First-principles data

optB88-vdW//rev-vdW-DF2 run on MoOI4 on Si-terminated hexagonal MoSi2(10-11) (remark: the same calculation in rev-vdW-DF2 missed its lab check on binding energies) finished: Gibbs free energy change on adsorption (harmonic) at 200 °C and 10 Pa = -2.30 eV, Gibbs free energy change on adsorption (harmonic) at 300 °C and 10 Pa = -2.00 eV, Gibbs free energy change on adsorption (harmonic) at 400 °C and 10 Pa = -1.70 eV
r2SCAN+rVV10 run on Gd,Ge-codoped polar orthorhombic (Pca2_1) Hf0.5Zr0.5O2 with Gd on 12.5% and Ge on 6.25% of the cation sites and compensating vacancies on 3.12% of the O sites, stress-free, one quasi-random Hf13Zr13Gd4Ge2O62 cell, single domain, axis 1 the long one and 3 along the polarization as counted from fluorite (remark: not checked against measurements) finished: 33 component of the piezoelectric stress tensor e = -0.65 C m⁻², 31 component of the piezoelectric stress tensor e = -0.11 C m⁻², 32 component of the piezoelectric stress tensor e = -0.69 C m⁻², 15 component of the piezoelectric stress tensor e = 0.30 C m⁻², 24 component of the piezoelectric stress tensor e = 0.97 C m⁻²
rev-vdW-DF2 run on subsurface interstitial H under the Si-terminated CoSi2(111) surface, 2.0 H atoms/nm², most stable site 2.58 to 5.16 Å deep (remark: this method missed its lab check on pure metals; the thin clean slab is slightly more stable with its upper planes slid) finished: hydrogen absorption energy E_abs referenced to gas-phase 1/2 H2 (negative values are exothermic) = 0.87 eV, energy with respect to surface-adsorbed H = 1.23 eV
DFT-HSE06 run on monoclinic As2Se3 [P21/c], Br on Se's site, on the 4e site with 2 As neighbours at a mean 2.43 Å (remark: this method missed its lab check) finished: donor level (+/0) above E_v = 1.09 eV, donor ionization energy (+/0) = 0.96 eV, acceptor ionization energy (0/−) = 1.38 eV, acceptor level (0/−) below E_c = 0.68 eV
HSE06 on r2SCAN geometries run on a-InGaZnO (In:Ga:Zn = 1:3:6), O atom (bonded to 1 Ga and 3 Zn; 2.78 Å from the defect) at an O vacancy holding two H (charge 0; as two H on metals; the missing O was bonded to 1 In, 1 Ga and 1 Zn; nearest metals Ga at 2.2 Å, Zn at 2.2 Å, In at 2.3 Å, Zn at 3.3 Å and Zn at 3.5 Å) (remark: such values missed their lab check; a learned potential made the glass) finished: ¹⁷O QCC (C_Q) = -0.90 MHz
DFT-r2SCAN run on a-InGaZnO (In:Ga:Zn = 2:1:2), O atom (bonded to 1 In, 1 Ga and 1 Zn; 2.80 Å from the defect) at interstitial H (charge +1; as a hydroxyl; nearest metals Zn at 2.5 Å, Zn at 2.5 Å, Zn at 2.5 Å, In at 2.6 Å and In at 2.7 Å) (remark: such values missed their lab check; a learned potential made the glass; the structure isn't a minimum in HSE06) finished: ¹⁷O QCC (C_Q) = 4.11 MHz, electric field gradient asymmetry parameter = 0.55
rev-vdW-DF2 run on CH3C(CH3)O adsorbed on N/Ti-terminated TiN(100) (remark: this method missed its lab check) finished: E_ads (negative if bound) = -0.96 eV, reaction energy to form it from the gases CH4, H2O and H2 = 1.91 eV
HSE06 + transition-state theory with r2SCAN prefactors run on H_i defect in amorphous In-Ga-Zn oxide, cation ratio In:Ga:Zn = 2:3:1, 174-atom sample no. 6 (remark: a learned potential made the glass; the activation energy is too high, to judge by measurements) finished: log10 of the effective defect diffusivity in cm²/s at 100 °C, Fermi level at the conduction band minimum, including trapping at charge -1 = -20.1, log10 of the effective defect diffusivity in cm²/s at 200 °C, Fermi level at the conduction band minimum, including trapping at charge -1 = -16.4, log10 of the effective defect diffusivity in cm²/s at 300 °C, Fermi level at the conduction band minimum, including trapping at charge -1 = -14.0, log10 of the effective defect diffusivity in cm²/s at 400 °C, Fermi level at the conduction band minimum, including trapping at charge -1 = -12.2
r2SCAN with half a core hole run on a-InGaZnO (In:Ga:Zn = 1:1:4), O atom (of a hydroxyl; neighbours Ga at 1.94 Å (which has 5 O), Zn at 2.03 Å (4 O); H at 0.968 Å; 0.97 Å from the defect) at interstitial H (charge +1; as a hydroxyl; nearest metals Ga at 2.5 Å, Zn at 2.5 Å, Zn at 2.6 Å, Zn at 2.7 Å and In at 2.8 Å) (remark: such values missed their lab check; a learned potential made the glass) finished: O K-edge XANES onset shift (same atom, with defect minus without) = 2.01 eV, shift in the center of gravity of the O K-edge absorption relative to the same atom without the defect = 1.20 eV
ωB97X-D3(BJ) run on gaseous As(O)H⁻, doublet, anion of: hydridooxoarsenic finished: Hirshfeld atomic charge of As = -0.30 e, Hirshfeld atomic charge of O = -0.57 e, Hirshfeld atomic charge of H = -0.13 e, Hirshfeld ρ_s(As) = 0.68, Hirshfeld ρ_s(O) = 0.30, Hirshfeld ρ_s(H) = 0.03
DD-r2SCAN run on zircon-type ZrSiO4, Y_Zr, in its lowest form at each charge (remark: not checked against measurements) finished: relaxation volume in charge state 0 = 9.4 Å³
DFT-HSE06 run on Ce-alloyed polar Pca2₁ Hf0.5Zr0.5O2 with Ce on 18.8% of cation sites, stress-free, one quasi-random Hf13Zr13Ce6O64 cell finished: direction-averaged clamped-strain static permittivity = 27.2, ε_a at fixed strain (static, long axis) = 22.4, static dielectric constant along b at fixed strain = 27.8, ε_33^S (static, polar axis c) = 31.5
rev-vdW-DF2//r2SCAN+rVV10 run on a-Al2O3 with an OH site density of 7.2 sites/nm², reaction O-H* + Mo(PhEt)2 → O-Mo(PhEt)(PhEt·H)* (Mo(PhEt)2 = bis(ethylbenzene)molybdenum) at a full inhibitor layer of bis(dimethylamino)dimethylsilane (bound by SiMe2(NMe2)2 + H* → SiC4H12N* + C2H7N; 1.8 per nm²), less one molecule per cell,, 1.11 nm² cell (remark: not checked against measurements; one patch of a glass that a learned potential made; the slab has a lower form) finished: E(adsorbed products) − E(separated reactants) = -0.14 eV
ωB97M-V/SMD//B3LYP-D4 run on the aqueous cleavage of the Si-H bond of Si(OSiH3)(SiH3)2-H (a cluster model of silicon's native oxide) by water, 3 further explicit waters, in pure water, associative path (remark: this method missed its lab check; in ωB97M-V/SMD it lies below a neighboring minimum, so is no barrier from that side) finished: Gibbs energy change at 25 °C on going from the separated reactants to transition state 1 (Si-O formation accompanied by 2 H transfers) = 91.3 kJ/mol
transition-state theory with Eckart tunneling on ωB97M-V//ωB97X-D3(BJ) run on abstraction reaction RuCl4 + SiH3 → RuCl3 + SiH3Cl in the gas phase (remark: not checked against measurements; in ωB97M-V at 300 °C it's limited by collisions, so only an upper bound; a ground state's spin is unsure; needs a change of spin, so may be far slower; overstated, as the saddle lies below the reactants) finished: log10 of the reaction probability per collision (100 °C, quartet path, high-pressure limit) = 0.0, log10 of the reaction probability per collision (200 °C, quartet path, high-pressure limit) = 0.0, log10 of the reaction probability per collision (300 °C, quartet path, high-pressure limit) = 0.0, log10 of the reaction probability per collision (400 °C, quartet path, high-pressure limit) = 0.0
LC-ωPBE-D3(BJ)/SMD//B3LYP-D4 run on aqueous cleavage of the Ga-O bond of Ga(OH)2(H2O)-OZn(OH)(H2O)2 (a cluster model of an oxide of In, Ga, Zn or Sn, such as IGZO or ITO) by oxalic acid, 3 further explicit waters, etchant at 1 mol/L, a path on which the metal first binds the new group (remark: this method missed its lab check; the vibrations don't confirm a saddle; includes the metal's uptake of water; the metal may hold too few waters; forms with a further bridge, which can be much lower, were left out) finished: G(TS1) − G(separated reactants) for Ga–O formation at 25 °C = -13.4 kJ/mol